At the DFT-HSE06 level, vanadium (V, which isn't a vacancy) on C's site in C (Fd-3m) (charge 0, spin 1/2, about D2d symmetry, nucleus: C with 3 C at 1.50 to 1.51 Å and 1 V at 1.81 Å, 1.81 Å from the atom with the most spin, mean of 4 alike) shows a ¹³C hyperfine tensor eigenvalue with the smallest absolute value of -16.3 MHz, an intermediate-magnitude principal value of the ¹³C hyperfine tensor of -16.4 MHz, an A(¹³C) principal value (largest in magnitude) of -18.2 MHz and a core contribution to A_iso(¹³C) of 4.47 MHz.